r2SCAN, calibrated predicts that Fe2MgO4 (R3m) (element: Fe) has a ⁵⁷Fe isomer shift of 0.43 mm/s.